When Fe solute in Mo<sub>2</sub>C [Pbcn] (rich limits set by the pure elements or spontaneous vacancies, ignoring other compounds) is calculated with RPBE on r2SCAN geometries (remark: the same calculation in r2SCAN missed its lab check), the equilibrium E<sub>a</sub> for Mo-vacancy-assisted diffusion from the ground-state site, Mo-rich is 4.86 eV and the equilibrium activation energy Q for diffusion via Mo vacancies in the C-rich limit, measured from its lowest-energy site is 4.58 eV.
When Nb solute in Mo<sub>3</sub>Si [Pm-3n] (rich limits set by the pure elements or spontaneous vacancies, ignoring other compounds) is calculated with DFT (r2SCAN) (remark: this method missed its lab check), the equilibrium E<sub>a</sub> for Mo-vacancy-assisted diffusion from the ground-state site, Mo-rich is 5.52 eV and the equilibrium activation energy Q for diffusion via Mo vacancies in the Si-rich limit, measured from its lowest-energy site is 5.08 eV.